Simulation summary

Within DD-r2SCAN + one-dimensional multiphonon theory with HSE06 coupling, strontium replacing hafnium paired with hydrogen at an interstitial site (Sr_Hf–H_i) in monoclinic HfO2 (P2_1/c, No. 14) (N↑ − N↓ equivalent to 0 μB at q = +1 and 1 μB at q = 0) (remark: one charge is never the lowest (negative U); the host also self-traps holes; from an extrapolated curve; other routes probably dominate; such values missed their lab check badly, and real capture can be far faster) is found to have a hole-capture cross section of the 0 charge state at 300 K, direct multiphonon process of 1.4e-22 cm².